First-principles data

* MgCd2Zn2Te5 in R3m: DFT (PBEsol) elastic constant C13 27.84 GPa, elastic constant C33 78.11 GPa, elastic constant C44 12.80 GPa, Poisson's ratio (Hill average) 0.335, longitudinal speed of sound in a polycrystal 3.441 km/s, transverse speed of sound in a polycrystal 1.715 km/s